Calculations on GdBiF6 in Amm2 with r2SCAN yield a 300 K effective density of valence-band states NV of 2.2e+20 cm^-3, an energy offset ΔE to the next same-spin valence band of 0.83 eV and an energy spacing ΔE between the α- and β-spin valence-band tops of 0.03 eV.
Calculations on Fe(SeO3)2 in P2_1/c with r²SCAN+U yield a 300 K effective density of valence-band states NV of 5.7e+19 cm^-3, an energy offset ΔE to the next same-spin valence band of 0.27 eV and an energy spacing ΔE between the α- and β-spin valence-band tops of 0.47 eV.
Calculations on CrV5O12 in C2 with r²SCAN+U yield a 300 K effective density of valence-band states NV of 1e+21 cm^-3, an energy offset ΔE to the next same-spin valence band of 0.01 eV and an energy spacing ΔE between the α- and β-spin valence-band tops of 1.99 eV.
Calculations on CsMn2Br6 in C2/m with r²SCAN+U+rVV10 yield a 300 K effective density of valence-band states NV of 4.7e+20 cm^-3, an energy offset ΔE to the next same-spin valence band of 0.00 eV and an energy spacing ΔE between the α- and β-spin valence-band tops of 0.62 eV.
Calculations on Sr3Mn2O6 in R-3c with r²SCAN+U yield a 300 K effective density of valence-band states NV of 4.7e+20 cm^-3, an energy offset ΔE to the next same-spin valence band of 0.00 eV and an energy spacing ΔE between the α- and β-spin valence-band tops of 1.27 eV.
With r²SCAN+U+rVV10, we obtain for K2VBr4 in Cmmm a 300 K effective density of valence-band states NV of 1.5e+20 cm^-3, an energy offset ΔE to the next same-spin valence band of 0.11 eV and an energy spacing ΔE between the α- and β-spin valence-band tops of 1.54 eV.
With r2SCAN, we obtain for Mg3PuZr2N6 in C2/m a 300 K effective density of valence-band states NV of 1.7e+20 cm^-3, an energy offset ΔE to the next same-spin valence band of 0.11 eV and an energy spacing ΔE between the α- and β-spin valence-band tops of 0.88 eV.
With r²SCAN+rVV10, we obtain for Fr4VS4 in P4_2/nmc a 300 K effective density of valence-band states NV of 8.9e+19 cm^-3, an energy offset ΔE to the next same-spin valence band of 0.00 eV and an energy spacing ΔE between the α- and β-spin valence-band tops of 1.54 eV.
With r2SCAN, we obtain for AgCuSbO4 in Imma a 300 K effective density of valence-band states NV of 8.4e+20 cm^-3, an energy offset ΔE to the next same-spin valence band of 0.00 eV and an energy spacing ΔE between the α- and β-spin valence-band tops of 0.00 eV.
Calculations on Li2Ni3GaO8 in C2/m with r²SCAN+U yield a 300 K effective density of valence-band states NV of 4.3e+19 cm^-3, an energy offset ΔE to the next same-spin valence band of 0.86 eV and an energy spacing ΔE between the α- and β-spin valence-band tops of 0.95 eV.
With r²SCAN+U, we obtain for BaVMoO6 in C2 a 300 K effective density of valence-band states NV of 2.8e+20 cm^-3, an energy offset ΔE to the next same-spin valence band of 1.50 eV and an energy spacing ΔE between the α- and β-spin valence-band tops of 1.64 eV.
With r2SCAN, we obtain for Cu4OF6 in P1 a 300 K effective density of valence-band states NV of 8.8e+20 cm^-3, an energy offset ΔE to the next same-spin valence band of 0.01 eV and an energy spacing ΔE between the α- and β-spin valence-band tops of 0.12 eV.
With r²SCAN+U, we obtain for Ba5Y8Co4O21 in I4/m a 300 K effective density of valence-band states NV of 2.7e+20 cm^-3, an energy offset ΔE to the next same-spin valence band of 0.00 eV and an energy spacing ΔE between the α- and β-spin valence-band tops of 0.10 eV.
Calculations on V6O11 in P-1 with r²SCAN+U yield a 300 K effective density of valence-band states NV of 2.8e+20 cm^-3, an energy offset ΔE to the next same-spin valence band of 0.00 eV and an energy spacing ΔE between the α- and β-spin valence-band tops of 1.86 eV.
Calculations on BaCoNpO5 in C2/c with r²SCAN+U yield a 300 K effective density of valence-band states NV of 4.4e+19 cm^-3, an energy offset ΔE to the next same-spin valence band of 0.24 eV and an energy spacing ΔE between the α- and β-spin valence-band tops of 0.24 eV.
Calculations on europium carbodiimide in Pnma with r2SCAN yield a 300 K effective density of valence-band states NV of 5.9e+20 cm^-3 and an energy offset ΔE to the next same-spin valence band of 0.00 eV.
With r²SCAN+rVV10, we obtain for AuSb2H4F16 in P-1 a 300 K effective density of valence-band states NV of 9.1e+20 cm^-3, an energy offset ΔE to the next same-spin valence band of 0.79 eV and an energy spacing ΔE between the α- and β-spin valence-band tops of 0.59 eV.
With r²SCAN+rVV10, we obtain for C14H20CuN10O8 in P-1 a 300 K effective density of valence-band states NV of 5e+20 cm^-3, an energy offset ΔE to the next same-spin valence band of 0.02 eV and an energy spacing ΔE between the α- and β-spin valence-band tops of 0.05 eV.
Calculations on CsCrGeTe3 in P21/m with r²SCAN+rVV10 yield a 300 K effective density of valence-band states NV of 6.5e+19 cm^-3, an energy offset ΔE to the next same-spin valence band of 0.03 eV and an energy spacing ΔE between the α- and β-spin valence-band tops of 0.10 eV.
Calculations on Zn3Al2Cr12Se24 in I-4m2 with r2SCAN yield a 300 K effective density of valence-band states NV of 3.6e+20 cm^-3, an energy offset ΔE to the next same-spin valence band of 0.00 eV and an energy spacing ΔE between the α- and β-spin valence-band tops of 0.15 eV.
With r²SCAN+U, we obtain for CsNiFeF6 in Imma a 300 K effective density of valence-band states NV of 1.6e+20 cm^-3, an energy offset ΔE to the next same-spin valence band of 0.27 eV and an energy spacing ΔE between the α- and β-spin valence-band tops of 0.09 eV.
Calculations on ScPaVO6 in C2 with r2SCAN yield a 300 K effective density of valence-band states NV of 6.2e+20 cm^-3, an energy offset ΔE to the next same-spin valence band of 0.02 eV and an energy spacing ΔE between the α- and β-spin valence-band tops of 1.62 eV.
With r²SCAN+U, we obtain for NiWO(PO4)2 in Pnma a 300 K effective density of valence-band states NV of 2.1e+20 cm^-3, an energy offset ΔE to the next same-spin valence band of 0.00 eV and an energy spacing ΔE between the α- and β-spin valence-band tops of 0.18 eV.
With r2SCAN, we obtain for CeHgSbO in P4/nmm a 300 K effective density of valence-band states NV of 5.7e+19 cm^-3, an energy offset ΔE to the next same-spin valence band of 0.00 eV and an energy spacing ΔE between the α- and β-spin valence-band tops of 0.03 eV.
Calculations on SrMnPuO6 in P-31c with r2SCAN yield a 300 K effective density of valence-band states NV of 1.3e+21 cm^-3, an energy offset ΔE to the next same-spin valence band of 0.00 eV and an energy spacing ΔE between the α- and β-spin valence-band tops of 0.92 eV.
Calculations on CuSb3(PO4)6 in R3 with r2SCAN yield a 300 K effective density of valence-band states NV of 9.9e+20 cm^-3, an energy offset ΔE to the next same-spin valence band of 0.00 eV and an energy spacing ΔE between the α- and β-spin valence-band tops of 0.08 eV.
With r2SCAN, we obtain for CaAgRuF6 in P4_2nm a 300 K effective density of valence-band states NV of 1.2e+21 cm^-3, an energy offset ΔE to the next same-spin valence band of 0.00 eV and an energy spacing ΔE between the α- and β-spin valence-band tops of 0.40 eV.
Calculations on MgMn2(PO4)2F2 in P1 with r²SCAN+U yield a 300 K effective density of valence-band states NV of 1.3e+20 cm^-3, an energy offset ΔE to the next same-spin valence band of 0.51 eV and an energy spacing ΔE between the α- and β-spin valence-band tops of 0.86 eV.
With r²SCAN+U+rVV10, we obtain for KCuVCl6 in C2 a 300 K effective density of valence-band states NV of 4.6e+20 cm^-3, an energy offset ΔE to the next same-spin valence band of 0.03 eV and an energy spacing ΔE between the α- and β-spin valence-band tops of 0.41 eV.
With r²SCAN+rVV10, we obtain for C14H14CuN4O6 in P-1 a 300 K effective density of valence-band states NV of 4.3e+20 cm^-3, an energy offset ΔE to the next same-spin valence band of 0.43 eV and an energy spacing ΔE between the α- and β-spin valence-band tops of 0.41 eV.
With r²SCAN+U, we obtain for RbUBr4 in C2/c a 300 K effective density of valence-band states NV of 4.2e+19 cm^-3, an energy offset ΔE to the next same-spin valence band of 0.15 eV and an energy spacing ΔE between the α- and β-spin valence-band tops of 1.63 eV.
Calculations on KCr(C2O4)2·2H2O in C2/m with r²SCAN+U yield a 300 K effective density of valence-band states NV of 5.1e+20 cm^-3, an energy offset ΔE to the next same-spin valence band of 0.17 eV and an energy spacing ΔE between the α- and β-spin valence-band tops of 0.29 eV.